| crystal | space group | case | theory | remark | result |
|---|---|---|---|---|---|
| EuAgTeF | P4/nmm | -3% uniaxial strain along [110] | MACE-MPA-0 (machine-learned potential) | - | average volume per atom 22 Å³/atom |
| rhombohedral BaSr2CaSn2Ti2O12 | #160 | - | r²SCAN | - | ΔE_f -3.0 eV per atom |
| tetragonal PdAuGa2 | #123 | - | r2SCAN+SOC | - | average volume per atom 16 Å³/atom |
| tetragonal TaCuGa2 | #123 | - | TM | - | average volume per atom 14 Å³/atom |
| cubic CrIr3 | #221 | - | WC | - | mean density of states in a window of roughly ±0.2 eV centred on E_F 0.719 states/eV per atom; mean carrier speed at the Fermi energy 5.591 10⁵ m/s; spin polarization near E_F 40.79 %; largest local magnetic moment (spin contribution) 1.546 μ_B |
| PbHg3Te4 | Amm2 | Imm2 order | r²SCAN | doubtful: a label or description may not fit the structure that was computed | mean density of states in a window of roughly ±0.4 eV centred on E_F 0.217 states/eV per atom; ΔE relative to the Amm2 configuration -0.004 meV/atom |
| tetragonal LaBi2O4Cl | #123 | -0.5% equibiaxial strain in (001) | GGA-PBEsol | - | average volume per atom 17 Å³/atom |
| hexagonal AuRhS2 | #194 | - | r²SCAN | - | incompressibility 116 GPa |